First-principles data

| Formula | System | Theory | Remark | Shortest Ru-Mo bond length between adsorbate and surface [Å] |
|---|---|---|---|---|
| Ru(EtCp)2 adsorbed on bare Mo(110) | associative (non-dissociative) adsorption at 0.89 nm⁻² | vdW-DF2 | partly dissociated, with a bond stretched by over 18% | 2.71 |